Computed values

Q: What does HSE06+rVV10 on r²SCAN+rVV10 geometries give for single Na atom on freestanding monolayer 1H-MoSe2 with one Mo and its six coordinating Se atoms removed (adatom binding site, substrate supercell of 74 atoms)?
A: The ε_HOMO relative to E_vac on the atom's side is -5.60 eV and the lowest unoccupied molecular orbital (LUMO) energy with respect to the vacuum on the atom's side of the sheet is -5.13 eV.

Q: What does HSE06+rVV10 on r²SCAN+rVV10 geometries give for individual Nb atom on a free-standing 1H-MoTe2 monolayer in which O occupies one Te site of the upper Te plane (as adsorbed, incident from above, supercell with 63 atoms in the sheet)?
A: The ε_HOMO relative to E_vac on the atom's side is -4.51 eV and the lowest unoccupied molecular orbital (LUMO) energy with respect to the vacuum on the atom's side of the sheet is -3.68 eV.